{"formula": "zinc-blende GaP", "sg": "F4̄3m", "case": "Mn substitutional on Ga (Mn_Ga), charge 0, spin 2, about C3v symmetry, nucleus: P with 4 Ga at 2.35 to 2.36 Å, 5.95 Å from the atom with the most spin, mean of 6 alike", "xc": "DD-PBE0 on HSE06 geometries", "remark": "the isotropic part lacks core polarization", "isotropic ³¹P hyperfine coupling a [MHz]": 5.81, "axial ³¹P hyperfine coupling b (A∥ = a + 2b) [MHz]": 0.68}
{"formula": "zinc-blende InP", "case": "In on the P site (In_P), charge +3, spin 1/2, about Cs symmetry, nucleus: P with 4 In at 2.56 to 2.60 Å, 3.31 Å from the atom with the most spin, mean of 2 alike", "xc": "r²SCAN on HSE06 geometries", "remark": "this charge is never the stable one; the isotropic part lacks core polarization", "isotropic ³¹P hyperfine coupling a [MHz]": 127, "axial ³¹P hyperfine coupling b (A∥ = a + 2b) [MHz]": 25.6}